compound & space group & case & functional & remark & result \\
\hline
LaRhSn$_{5}$ & P4/mmm & gallium-on-tin substitution (GaSn) (11-fold site), site fraction 1/20 & r²SCAN & doubtful: the cells may differ in a second way, such as a distortion that only some of them made, so their differences needn't come from the stated change & cell parameter a 4.669 Å; cell length c 7.965 Å; doped-site bond distance d$_{avg}$, averaged over the 11 nearest neighbours 3.123 Å; change in average atomic volume 0.055 % \\
Zn$_{3}$Se$_{2}$Te & I-4m2 & - & GGA-PBEsol & - & atomic volume 24.1 Å³ per atom \\